First-principles data

When HfNb4N5 in I4/m, tetragonal is calculated with PBEsol, the N(E) within ~0.4 eV of EF is 0.312 states/eV per atom.